{"formula": "InGeTaS5", "sg": "P-1", "xc": "r2SCAN", "In 5s orbital occupancy per atom": 1.8, "centre of gravity of the occupied In 5s states with respect to the top of the valence band [eV]": -2.56, "In 5p orbital occupancy per atom": 1.0, "Ge 4s orbital occupancy per atom": 1.2, "centre of gravity of the occupied Ge 4s states with respect to the top of the valence band [eV]": -10.17, "Ge 4p orbital occupancy per atom": 2.2}